Computed values

At the r²SCAN+SOC level, Ag_Mg (next to 6 Mg, 4 Sr and 2 Zn) in SrMg4Zn (space group Pmma) (sublattice concentration 1/16) shows a DOS within ~0.4 eV of EF of 0.462 states/eV per atom. According to r²SCAN+D3(BJ), W3Se2S3Te (space group Cm) has a D_calc of 8.547 g/cm3, an average nearest-neighbor distance of 2.464 Å, a unit-cell edge length a of 13.19 Å, a length of lattice vector b of 3.275 Å, a lattice constant c of 10.10 Å and a conventional unit cell angle β of 123.8 deg. According to vdW-DF-cx, BaMg6Ag2 (space group P4/mmm) has a DOS within ~0.4 eV of EF of 0.493 states/eV per atom. According to r²SCAN+rVV10, Cu_Mn in MoMnFeAl (space group P4mm) (sublattice concentration 1/8) has a substitution energy E_sub of 0.47 eV. According to PET-MAD-S 1.6 (machine-learned potential), a neutral H interstitial in Ge3C2 (space group Imm2) (30-atom cell, Ge-rich) has a formation energy of 1.13 eV. At the DFT (PBEsol) level, AgZnCdAlS4 (space group I-4) shows a mean electronic dielectric constant ε∞ of 6.172 and a long-wavelength refractive index n∞ averaged over polarisation directions of 2.484. According to DFT (PBEsol), the (100) facet of CuZrP2 (space group P4/nmm) (thickness t = 8.9 Å) has a WF of 4.60 eV. At the PET-OMat-S (machine-learned potential) level, the (110) surface of Zr4CN3 (space group P4/mmm) (6.9 Å film) shows a specific surface energy of 1.26 J/m². According to DFT (PBEsol), Sn_Sc in La2ScTaO7 (space group Imma) (sublattice concentration 1/4) has a substitution energy E_sub of 6.43 eV. At the HSE12s level, Va_Ag^0 (4-fold site) in BaAg2CuF8 (space group I-4) (cell size N_atoms = 24) shows a total spin moment ms of the cell of 1 Bohr magnetons and a largest local magnetic moment (spin contribution) of 0.653 Bohr magnetons. At the evGW@r²SCAN level, BiSb7O12 (space group P1) shows a calculated E_gap of 3.47 eV. At the r2SCAN meta-GGA level, Ca2Pt3Sn (space group R-3m) shows a DOS within ~0.4 eV of EF of 0.423 states/eV per atom. According to r2SCAN meta-GGA, Zr2Ti3NbN6 (space group Pm) has a DOS within ~0.4 eV of EF of 0.388 states/eV per atom. At the DFT-LDA level, As substituting for Te (site 1 of 3) in Ga8Te3Se5 (space group Pm) (1 in 6) shows a calculated width of the largest electronic gap close to EF of 0.289 eV and a calculated gap between the highest occupied and lowest unoccupied levels of 0.000 eV. At the HSE03 level, the (110) surface of Hf3Sb (space group I-4) (15.7 Å film) shows a WF of 3.55 eV. At the DFT-LDA level, Va_Mn^0 in Rb3MnH5 (space group I4/mcm) (cell size N_atoms = 36) (remark: not the ground state) shows a total spin moment ms of the cell of 13 Bohr magnetons and a largest local magnetic moment (spin contribution) of 4.637 Bohr magnetons. At the MACE-MPA-0 (machine-learned potential) level, a neutral Ag vacancy (site 3 of 7) in AuAg14Zn (space group Amm2) (32-atom cell, from the pure elements) shows a formation energy of 0.73 eV. According to PBEsol+DMFT, Fe_Ga^0 in Fe3Ga (space group Pm-3n) (cell size N_atoms = 32) has a largest long-lived d-shell local moment in the paramagnetic state of 1.775 Bohr magnetons and a largest instantaneous d-shell magnetic moment of 2.358 Bohr magnetons. According to HSE06 hybrid DFT, Re_Zn in hexagonal zinc metatitanate (sublattice concentration 1/8) has a calculated width of the largest electronic gap close to EF of 1.825 eV, a total spin moment ms of the cell of 1 Bohr magnetons and a largest local magnetic moment (spin contribution) of 1.254 Bohr magnetons. Measurements on undoped ZnTiO3 (R-3) find a band gap of 3.1 eV. At the r²SCAN+SOC level, the (001) facet of Ca3Au9Sn2 (space group C2/m) (thickness t = 13.4 Å) (remark: doubtful: it includes the strain energy of another functional's geometry) shows a specific surface energy of 0.91 J/m². At the DFT-LDA level, Re_In (site 1 of 2) in bixbyite indium oxide (sublattice concentration 1/16) (remark: doubtful: the moment doesn't fit the electron count, so bands are partly filled on this k-mesh) shows a total spin moment ms of the cell of 2.963 Bohr magnetons and a largest local magnetic moment (spin contribution) of 2.069 Bohr magnetons. According to mBEEF, the (11-20) facet of SrPtPdO6 (space group P312) (thickness t = 10.4 Å) has a calculated E_gap of 0.00 eV. According to DFT-LDA, the (110) facet of ZrPdNiSn (space group F-43m) (thickness t = 9.1 Å) (remark: doubtful: it includes the strain energy of another functional's geometry) has a specific surface energy of 1.63 J/m². At the r2SCAN meta-GGA level, La_Sr in Sr2IrPt3Ge4 (space group C222) (sublattice concentration 1/6) shows a substitution energy E_sub of -0.92 eV. At the DFT (PBEsol) level, LiIn2BiSeS (space group Imm2) shows a calculated E_gap of 0.00 eV. According to r2SCAN meta-GGA, MgCo4Ga3 (space group R-3m) has a V/N of 11.8 Å³/atom. According to HSE03, the (11-20) surface of Co2PtTe6 (space group P-31m) (13.4 Å film) has a DOS within ~0.2 eV of EF of 0.552 states/eV per atom. According to MACE-MPA-0 (machine-learned potential), VAu3 (space group P63/mmc) (remark: not the ground state) has a V/N of 17.3 Å³/atom. At the r²SCANh level, ordered Cd0.5Zn0.5Te (space group P-4m2) shows a calculated width of the largest electronic gap close to EF of 1.903 eV and a calculated gap between the highest occupied and lowest unoccupied levels of 1.903 eV. At the DFT (PBEsol) level, GaAl7Sb2As6 (space group Pmm2) shows a V/N of 24.4 Å³/atom. According to rVV10, Va_S^0 (site 5 of 8) in TaWMo2S8 (space group Pm) (cell size N_atoms = 24) has a DOS within ~0.4 eV of EF of 0.354 states/eV per atom. According to MACE-MPA-0 (machine-learned potential), Fe12Ir2AlSn (space group P2/m) has a V/N of 12.9 Å³/atom.